DFT results

Within GGA-PBEsol, Ni2CuSn (Ama2) (+1.2% biaxial strain in the (001) plane) is found to have a longest Cu bond length in the first coordination shell of 2.817 Å and an ε_⊥ (normal to the (001) plane) of -1.122 %. K2CuAs (No. 63) (under biaxial strain of -0.75% in the (001) plane) was studied in GGA-PBE, where its longest Cu bond length in the first coordination shell equals 2.355 Å and its ε_⊥ (normal to the (001) plane) equals 0.679 %.